Calculated properties

| compound | symmetry | case | functional | remark | result |
|---|---|---|---|---|---|
| beta-Si3N4 | - | (Ti_{Si}–H_{i}) defect complex, charge -2, spin 1/2, about Cs symmetry, nucleus: N with 2 Si at 1.69 Å and 1 Ti at 2.07 Å, 2.07 Å from the atom with the most spin | r2SCAN on HSE06 geometries | in a test radical the isotropic part was over 25% off the all-electron value | isotropic ¹⁴N hyperfine coupling a -4.04 MHz; axial ¹⁴N hyperfine coupling b (A∥ = a + 2b) -0.56 MHz |
| InGaZnO4 | P2/m, #10 | (Li_{Zn}–N_{O}) defect complex, Ga and Zn ordered in rows, charge +3, spin 1/2, on the O site with 2 Ga and 2 Zn at a mean 1.99 Å, about C1 symmetry, nucleus: N with 2 O at 1.32 to 1.38 Å and 1 Li at 1.86 Å, part of the defect and with the most spin | DD-PBE0 on HSE06 geometries | - | isotropic ¹⁴N hyperfine coupling a 39.5 MHz; axial ¹⁴N hyperfine coupling b (A∥ = a + 2b) 39.4 MHz; quadrupole coupling eQVzz/h of ¹⁴N 5.22 MHz; net spin on the atom (in its Voronoi cell) 0.619 electrons |
| sinoite (Si2N2O) | - | point defect Fe_{Si}, charge +1, spin 3/2, about C1 symmetry, nucleus: N with 2 Si at 1.74 to 1.76 Å and 1 Fe at 1.80 Å, 1.8 Å from the atom with the most spin | DD-PBE0 on HSE06 geometries | the ground state is unsure | isotropic ¹⁴N hyperfine coupling a -1.13 MHz; axial ¹⁴N hyperfine coupling b (A∥ = a + 2b) 2.94 MHz; net spin on the atom (in its Voronoi cell) 0.029 electrons |
| wurtzite AlN | P63mc | interstitial Al, charge 0, spin 1/2, about Cs symmetry, nucleus: N with 4 Al at 1.87 to 1.89 Å, 1.89 Å from the atom with the most spin | PBEsol on HSE06 geometries | - | isotropic ¹⁴N hyperfine coupling a 25.0 MHz; axial ¹⁴N hyperfine coupling b (A∥ = a + 2b) 1.73 MHz; quadrupole coupling eQVzz/h of ¹⁴N 0.41 MHz; net spin on the atom (in its Voronoi cell) 0.048 electrons |
| monoclinic HfO2 | P2_1/c, #14 | (N_{O}–Vac_{O}) defect complex, charge 0, spin 1/2, on the O site with 4 Hf at a mean 2.20 Å and the O site with 3 Hf at a mean 2.08 Å, about C1 symmetry, nucleus: N with 4 Hf at 2.08 to 2.20 Å, part of the defect, 4.38 Å from the atom with the most spin | DD-PBE0 on HSE06 geometries | - | isotropic ¹⁴N hyperfine coupling a 3.63 MHz; axial ¹⁴N hyperfine coupling b (A∥ = a + 2b) 1.83 MHz; net spin on the atom (in its Voronoi cell) 0.060 electrons |
| h-BN | P6_3/mmc, #194 | (H_{i}–H_{i}) defect complex, at the measured lattice, charge -1, spin 1/2, about C2h symmetry, nucleus: N with 3 B at 1.43 to 1.49 Å, 2.25 Å from the atom with the most spin, mean of 4 alike | PBEsol on HSE06 geometries | this charge is never the stable one | isotropic ¹⁴N hyperfine coupling a 4.74 MHz; axial ¹⁴N hyperfine coupling b (A∥ = a + 2b) 1.93 MHz; quadrupole coupling eQVzz/h of ¹⁴N -0.30 MHz; net spin on the atom (in its Voronoi cell) 0.036 electrons |
| theta-Al2O3 | C2/m | N on O's site, charge +2, spin 1/2, on the O site with 3 Al at a mean 1.83 Å, about C1 symmetry, nucleus: N with 1 O at 1.38 Å and 2 Al at 1.91 to 2.08 Å, part of the defect and with the most spin | r2SCAN on HSE06 geometries | in a test radical the isotropic part was over 25% off the all-electron value | isotropic ¹⁴N hyperfine coupling a 51.9 MHz; axial ¹⁴N hyperfine coupling b (A∥ = a + 2b) 37.9 MHz |
| GaN | - | (Vac_{N}–H_{i}) defect complex, charge +1, spin 1/2, about Cs symmetry, nucleus: N with 4 Ga at 1.90 to 1.95 Å, 4.76 Å from the atom with the most spin | HSE06 | this charge is never the stable one | isotropic ¹⁴N hyperfine coupling a 8.79 MHz; axial ¹⁴N hyperfine coupling b (A∥ = a + 2b) 1.32 MHz; quadrupole coupling eQVzz/h of ¹⁴N 0.23 MHz; field-gradient asymmetry η 0.34; net spin on the atom (in its Voronoi cell) 0.026 electrons; net s spin on the atom (in its PAW sphere) 0.003 electrons |